DFT results

transition-state theory on r2SCAN+rVV10 run on a-HfO2 with an OH site density of 6.7 sites/nm², HfCl4 adsorbed on a full inhibitor layer of benzoic acid (bound by PhCOOH + OH* → C7H5O2* + H2O; 5.0 per nm²), less one molecule per cell,, 1.19 nm² supercell (remark: not checked against measurements; one patch of a glass that a learned potential made; with estimated vibrations) finished: Arrhenius desorption activation energy of the intact molecule at 250 °C = 0.41 eV, log₁₀ of the Arrhenius prefactor for desorption of the intact molecule, in s⁻¹, at 250 °C = 16.5, base-10 logarithm of the rate constant for desorption of the intact molecule in s⁻¹ at 150 °C = 11.5, base-10 logarithm of the rate constant for desorption of the intact molecule in s⁻¹ at 250 °C = 12.5, base-10 logarithm of the rate constant for desorption of the intact molecule in s⁻¹ at 350 °C = 13.1